Simulation summary

DFT-r2SCAN run on BeTe in P4_2/mnm, No. 136, -1% strain applied along the [110] axis finished: static dielectric constant = 7.9
DFT-r2SCAN run on SrHfO3 in Cmcm, -1.5% biaxial strain in the (010) plane finished: lattice constant a = 8.008 Å, lattice constant b = 8.331 Å, lattice constant c = 8.061 Å, density = 7.760 g/cm³, mean distance to the nearest neighbour = 2.170 Å, shortest distance from Hf to its first shell of neighbours = 2.057 Å [experiment: unstrained SrHfO3 (perovskite): density 7.74 g/cm³ (from unit-cell volume)]
PET-OMat-S (machine-learned potential) run on CuZr2N in R3m finished: bulk modulus = 131 GPa
DFT-r2SCAN run on TiV2Cu in F-43m, No. 216 finished: volume = 13.6 Å³/atom